First-principles data

Within r²SCAN+U, RbPbNpCl6 (P-31c) is found to have a site moments (Np) of 3.71 μB.
Rb2NpPuS4 (P2/m) was studied in r²SCAN+rVV10, where its site moments (Np) equals 3.64 μB and its site moments (Pu) equals 4.78 μB.
Within DFT (r2SCAN), VCoRh2 (P4/mmm) is found to have a site moments (V) of -1.01 μB, a site moments (Co) of 2.03 μB and a site moments (Rh) of 0.41 μB.
TaNiIrGa (I-4m2) was studied in DFT (r2SCAN), where its site moments (Ta) equals 0.13 μB, its site moments (Ni) equals 0.65 μB, its site moments (Ir) equals 0.16 μB and its site moments (Ga) equals 0.03 μB.
Within r²SCAN+rVV10, TlSrPuBr6 (P-31c) is found to have a site moments (Pu) of 4.80 μB.
Within DFT (r2SCAN), Y4Sc (I4/mmm) is found to have a site moments (Sc) of 0.72 μB.
MnNi2PdPt (P21/m) was studied in DFT (r2SCAN), where its site moments (Mn) equals 3.88 μB, its site moments (Pd) equals 0.25 μB and its site moments (Pt) equals 0.32 μB.
Within DFT (r2SCAN), LaFe2GeSi (I4mm) is found to have a site moments (Fe) of 2.76 μB, a site moments (Ge) of -0.07 μB and a site moments (Si) of -0.07 μB.
Within DFT (r2SCAN), La2Co2Ni15 (R-3m) is found to have a site moments (La) of -0.13 μB and a site moments (Co) of 1.99 μB.
Within r²SCAN+U, GdFeO4 (I4_1/amd) is found to have a site moments (Gd) of 6.88 μB, a site moments (Fe) of 2.42 μB and a site moments (O) of 0.04 μB.
Within DFT (r2SCAN), BiZrIrO6 (P-31c) is found to have a site moments (Ir) of 0.81 μB and a site moments (O) of 0.14 μB.
Within r²SCAN+U, Cs2KPuBr6 (Fm-3m) is found to have a site moments (Pu) of 4.79 μB.
SrEuMnO4 (I4mm) was studied in r²SCAN+U, where its site moments (Eu) equals 6.34 μB and its site moments (Mn) equals -3.07 μB.
Ca2PuTiN4 (P2/m) was studied in DFT (r2SCAN), where its site moments (Pu) equals 3.52 μB and its site moments (Ti) equals 0.12 μB.
Within DFT (r2SCAN), Y3Fe2Co7 (R-3m) is found to have a site moments (Fe) of 2.87 μB.
Within r²SCAN+U, tetragonal spinel Mn2TiO4 is found to have a site moments (Ti) of -0.04 μB.
Ti5MoMn6 (Immm) was studied in DFT (r2SCAN), where its site moments (Mo) equals -0.68 μB.
Within r²SCAN+U, KTlUI6 (P-31c) is found to have a site moments (U) of 2.06 μB.
hollandite RbCr4O8 was studied in r²SCAN+U, where its site moments (Cr) equals 2.01 μB.
Within r²SCAN+U, Ba2CaCuSb2F14 (C2/c) is found to have a site moments (Cu) of 0.79 μB.
Sc5SnSi2 (I4/mcm) was studied in DFT (r2SCAN), where its site moments (Sn) equals -0.04 μB.
Within r²SCAN+U, Sr2CeTaO6 (P2_1/c) is found to have a site moments (Ce) of 0.93 μB.
Within DFT (r2SCAN), NbNi4Pd (F-43m) is found to have a site moments (Nb) of -0.08 μB and a site moments (Ni) of 0.27 μB.
Sr2CaPd7Pt2 (R-3m) was studied in DFT (r2SCAN), where its site moments (Pt) equals 0.16 μB.